Computed values

Formula, Symmetry, Case, Method, Strong optical absorption onset E_onset at 10 μm⁻¹ [eV], 589 nm reflectivity [%], Refractive index at 589 nm, Im(ñ) at 589 nm, Refractive index at 193 nm, Im(ñ) at 193 nm
YLa7O12, Pm, under 12 GPa pressure, DFT-HSE06, 5.329, 13.40, 2.155, 0.000, 2.749, 0.453